Simulation summary

Within r2SCAN+rVV10, the reaction N-H* + AlCl3 → N-AlCl2* + HCl (first ligand exchange) on Si(100)-(2×1) fully terminated by H–Si–Si–NH$_2$ dimers, all oriented the same way along the row (lateral cell size 1.18 nm²) is found to have a post-reaction bond distance R(Al-N) of the newly formed bond of 1.81 angstrom.